DFT results

We ran MACE-MPA-0 (machine-learned potential) on Cr substituting for Ni in NiTe2 (space group Pa-3) (1 in 8) and found that its substitution energy is 0.3 eV.

We ran PET-OMat-S (machine-learned potential) on a substitutional Sn impurity at the Al site (site 1 of 4) in Al₉NbTi₂ (space group #12) (on 1 of 18 sublattice sites) and found that its substitution energy is 0.9 eV.

When a substitutional Ag impurity at the Mg site in SnZnMgGeO₆ (space group #146) (on 1 of 4 sublattice sites) is calculated with PBEsol, the substitution energy is 6.8 eV.

When a substitutional S impurity at the As site (site 2 of 2) in Ga₂PAs (space group #160) (on 1 of 8 sublattice sites) is calculated with PBE (remark: doubtful: it includes the strain energy of another functional's geometry), the substitution energy is 0.2 eV.